Simulation summary

## Cs2YScO4 (P-3m1)
r2SCAN results
energy of formation: -2.86 eV per atom